First-principles data

tetragonal RhNiAl2 in P4/mmm by PW91 => formation energy -0.9 eV/atom
monoclinic ordered ScAl0.5Ga0.5O3 in Cm by SevenNet-0 (machine-learned potential) => formation energy -3.0 eV/atom